Within r²SCAN, Sr₂YPd₄Sn₃ (P4̄m2) is found to have a states at the Fermi level of 0.46 per eV per atom.
NbNi14Al (P4/mmm) was studied in r²SCAN, where its states at the Fermi level equals 1.03 per eV per atom.
Within r²SCAN, VCo (Pm-3m) is found to have a states at the Fermi level of 0.42 per eV per atom.
Within r²SCAN, VNi₉In₂ (P4/mmm) is found to have a states at the Fermi level of 0.55 per eV per atom.